We ran Hartree-Fock+SOC on BeCd3Te2Se2 in Cmm2 and found that its bulk modulus B_0 is 46 GPa. When K2Li4PSb in Pmm2 is calculated with DFT (PBEsol), the bulk modulus B_0 is 21 GPa. When La2LuAlS6 in R3 is calculated with MACE-MPA-0 (machine-learned potential), the bulk modulus B_0 is 61 GPa. When CuMoTi in P4/nmm is calculated with DFT (PBEsol), the bulk modulus B_0 is 189 GPa. We ran GAM on CsAg2Cl3 in Immm and found that its bulk modulus B_0 is 23 GPa. When Mg2Zn5S7 in R3m is calculated with MACE-MPA-0 (machine-learned potential), the bulk modulus B_0 is 66 GPa. We ran vdW-DF2 on As₂CdPb in P4̄m2 and found that its bulk modulus B_0 is 33 GPa. We ran DFT (PBEsol) on CdF₆MgRb₂ in Fm3̄m and found that its bulk modulus B_0 is 68 GPa. We ran DFT (PBEsol) on IrO₂Pd in R3̄m and found that its bulk modulus B_0 is 210 GPa. We ran MACE-MPA-0 (machine-learned potential) on AlAs₂Ga₅Sb₄ in P3m1 and found that its bulk modulus B_0 is 42 GPa. When Cs₂F₆Hf in Fm3̄m is calculated with PET-MAD-S 1.6 (machine-learned potential), the bulk modulus B_0 is 18 GPa. We ran SevenNet-l3i5 (machine-learned potential) on CdGaSbSe in R3m and found that its bulk modulus B_0 is 38 GPa. We ran MACE-MPA-0 (machine-learned potential) on Ag₃Pt in C2/m and found that its bulk modulus B_0 is 114 GPa. When Al2In2SnO8 in C2/m is calculated with SevenNet-l3i5 (machine-learned potential), the bulk modulus B_0 is 127 GPa. When Al₃C₄Si₂Zr₃ in P3̄m1 is calculated with DFT (PBEsol), the bulk modulus B_0 is 152 GPa. We ran PET-OMAD-S (machine-learned potential) on AlAs₄Bi₂Ga₅ in P3m1 and found that its bulk modulus B_0 is 54 GPa.